{"compound": "monoclinic YBi₂Se₄Cl", "space_group": "C2/m, monoclinic", "method": "r2SCAN+rVV10", "mass per unit volume [g/cm3]": 6.54, "E_compound − E_competing phases [meV per atom]": 85, "cohesion energy [eV/atom]": 3.79}
{"compound": "trigonal CsHg₃As₂", "space_group": "P3̄m1, trigonal", "method": "r²SCAN", "mass per unit volume [g/cm3]": 7.70, "total DOS at the Fermi energy [per eV per atom]": 0.54}